Zr3O (space group P6322), palladium at the zirconium position, 1 in 18; r²SCAN; energy of substitution 0.5 eV
bcc Mo, substitutional rhodium atom, 1 in 32; PBEsol; energy of substitution 0.5 eV
Nb4CuGaC2 (space group P-6m2), (11-20) surface, 6.2 Å film; HSE06; calculated band-gap energy 0.0 eV
AgTlVF6 (space group F-43m); r²SCAN; a 8.510 Å
Y2C3N6 (space group C2/m), gallium at the carbon position (site 1 of 2), 1 in 9; HSE06; energy of substitution 3.9 eV
HgAs2 (space group P-3m1), (10-11) surface, 5.6 Å film; HSE06; calculated band-gap energy 0.0 eV
PrAgSb2(100) slab (space group P4/nmm), 4.3 Å film; PBEsol; mean distance to the closest neighbouring atom 2.855 Å; extent of the slab's atomic coordinates along the surface normal 3.089 Å; separation of the closest pair of atoms 2.705 Å
ordered GaP0.625As0.375 (space group P3m1), zinc at the gallium position (site 2 of 8), 1 in 24; r2SCAN+D3(BJ); energy of substitution 0.9 eV
RuCoGaGe (space group F-43m), (110) surface, 4.2 Å film; HSEsol (remark: doubtful: it includes the strain energy of another functional's geometry); γ_surf 1.3 J m-2
Y2Rh3Si (space group P63/mmc); PBEsol; C33 270.9 GPa; C44 43.69 GPa; Poisson's ratio (Hill) 0.309; longitudinal sound velocity v_l (polycrystalline) 5.423 km/s; transverse sound velocity v_t of the polycrystalline aggregate 2.853 km/s; elastic Debye temperature θ_D 370.7 K
Ca2Pt3PdZn4 (space group P-4m2), cadmium at the zinc position (site 2 of 3), 1 in 16; r²SCAN; electronic density of states near the Fermi level (within about 0.4 eV) 0.301 states/eV per atom
KLi3Ta4O12 (space group Im-3), sulfur at the oxygen position, 1 in 24; HSE06; calculated largest energy gap near the Fermi level 2.843 eV; calculated highest occupied to lowest unoccupied eigenvalue gap 2.843 eV